Calculated properties

A Zn atom (bonded to 4 O; 2.88 Å from the defect) at interstitial H (charge -1; as a hydroxyl; nearest metals Zn at 2.5 Å, Zn at 2.5 Å, Zn at 2.6 Å, Zn at 2.6 Å and Zn at 2.9 Å) in amorphous GaZnO_x (Ga/Zn = 1/5) was studied in LAK on r2SCAN geometries (remark: such values missed their lab check; a learned potential made the glass; it may ionize in a larger cell; metals trap two of the electrons, and in HSE06 such forms are almost never as stable as charge +1; includes a lasting rearrangement of the glass), where its quadrupole coupling C_Q of ⁶⁷Zn equals -7.8 MHz.
A Zn atom (bonded to 4 O; 2.52 Å from the defect) at interstitial H (charge -1; as H on metal; nearest metals Zn at 1.6 Å, Zn at 1.7 Å, Zn at 2.4 Å, Zn at 2.5 Å and In at 3.1 Å) in amorphous InZnO_x (In/Zn = 1/5) was studied in HSE06 on r2SCAN geometries (remark: such values missed their lab check; a learned potential made the glass; usually not the lowest form at this charge), where its quadrupole coupling C_Q of ⁶⁷Zn equals 26.1 MHz.